rev-vdW-DF2 gives Zr(cyclo[CCHCHCHCH])CpCl2 adsorbed on Al-terminated D023-ZrAl3(110) a longest intra-adsorbate Zr-Cl bond length of 2.77 Å.